Computed values

At the DFT-r2SCAN level, CoH6MnNa2 in Fm-3m, No. 225 shows a maximum local magnetic moment of 3.60 Bohr magnetons, a net magnetization of 0.78 T, a magnitude of the spin polarisation P at the Fermi energy of 99 % and an energy of the lowest non-ferromagnetic order relative to the ferromagnetic state of 14 meV per magnetic atom.